Calculated properties

1. CrBO3 (Pnma), double counting: following, kelvin: 600: PBEsol+DMFT at 600 K, paramagnetic DMFT band gap in the paramagnetic phase 2.5 eV, largest long-lived local moment along one axis in paramagnetic DMFT 3.0 Bohr magnetons, largest DMFT instantaneous local moment m_inst along the spin quantisation axis 3.09 Bohr magnetons
2. Al1 Cl6 Cr1 (R3, no. 146), double counting: following, kelvin: 600: PBEsol+DMFT at 600 K, paramagnetic DMFT band gap in the paramagnetic phase 2.4 eV, largest long-lived local moment along one axis in paramagnetic DMFT 3.1 Bohr magnetons, largest DMFT instantaneous local moment m_inst along the spin quantisation axis 3.22 Bohr magnetons
3. B2 Co2 O5 (C2, no. 5), double counting: following, kelvin: 600: PBEsol+DMFT at 600 K, paramagnetic DMFT band gap in the paramagnetic phase 4.8 eV, largest long-lived local moment along one axis in paramagnetic DMFT 2.9 Bohr magnetons, largest DMFT instantaneous local moment m_inst along the spin quantisation axis 2.90 Bohr magnetons
4. Br2 O1 V1 (Imm2, no. 44), double counting: following, kelvin: 600: PBEsol+DMFT at 600 K, paramagnetic DMFT band gap in the paramagnetic phase 0.7 eV, largest long-lived local moment along one axis in paramagnetic DMFT 1.1 Bohr magnetons, largest DMFT instantaneous local moment m_inst along the spin quantisation axis 1.70 Bohr magnetons